DFT results

## Sn3Si13 in R3m
PET-OMat-S (machine-learned potential) results
wavenumber of the lowest-lying optical phonon at the Brillouin zone centre (negative if imaginary): 36.21 1/cm

## V5W3Pd4 in I4mm, I4mm chemical order, 33% hetero-pairs
TASK results
density of electronic states g(E) within roughly 0.4 eV on either side of the Fermi level: 0.719 states/eV per atom